We ran PET-MAD-S 1.6 (machine-learned potential) on Ag2PbSiS2Se2 in C2 (remark: without LO-TO splitting) and found that its highest zone-center phonon frequency is 482 cm⁻¹.
We ran HSE06 on YAu2Mg2 in I4/mmm (remark: without LO-TO splitting) and found that its highest zone-center phonon frequency is 330 cm⁻¹.
We ran SevenNet-l3i5+D3(BJ) (machine-learned potential) on LuBiO2I2 in P4mm (remark: without LO-TO splitting) and found that its highest zone-center phonon frequency is 479 cm⁻¹.
We ran r²SCAN on CrB-type niobium monoboride in Cmcm (+4.5% equibiaxial strain in (010)) (remark: without LO-TO splitting) and found that its highest zone-center phonon frequency is 528 cm⁻¹.
We ran PBEsol on Rh3Ru in Pm-3m (remark: without LO-TO splitting) and found that its highest zone-center phonon frequency is 222 cm⁻¹.
We ran LDA on osmium tetraphosphide in C2221 (remark: without LO-TO splitting) and found that its highest zone-center phonon frequency is 548 cm⁻¹.
When Na3AsSe4 in I-42m (on the lattice of Na3SbSe4) is calculated with r²SCAN (remark: without LO-TO splitting), the highest zone-center phonon frequency is 279 cm⁻¹.
We ran MACE-MPA-0 (machine-learned potential) on SrBi2Sc2O7 in R32 (remark: without LO-TO splitting) and found that its highest zone-center phonon frequency is 755 cm⁻¹.
When LiTiCu4 in F-43m is calculated with r²SCAN (remark: without LO-TO splitting), the highest zone-center phonon frequency is 359 cm⁻¹.
We ran PBEsol on MgHgZn2Se4 in R3m (remark: without LO-TO splitting) and found that its highest zone-center phonon frequency is 303 cm⁻¹.
When CsSrH2F in P4/mmm is calculated with HSE06 (remark: without LO-TO splitting), the highest zone-center phonon frequency is 1019 cm⁻¹.
We ran PBEsol on Sc6RuP2 in P-62m (remark: without LO-TO splitting) and found that its highest zone-center phonon frequency is 298 cm⁻¹.
When Cd2ScGe in P4/mmm is calculated with HSE06 (remark: without LO-TO splitting), the highest zone-center phonon frequency is 214 cm⁻¹.
We ran MACE-MPA-0 (machine-learned potential) on MgIn2Se4 in Fd-3m (remark: without LO-TO splitting) and found that its highest zone-center phonon frequency is 221 cm⁻¹.
When ZrIrNiSi2 in I-4m2 (with the lattice vectors of ZrCoNiSi2) is calculated with HISS (remark: without LO-TO splitting), the highest zone-center phonon frequency is 641 cm⁻¹.
We ran PBEsol on ordered Mg0.6Zn0.2Cd0.2 in Imm2 (under an applied pressure of 0.5 GPa) (remark: without LO-TO splitting) and found that its highest zone-center phonon frequency is 282 cm⁻¹.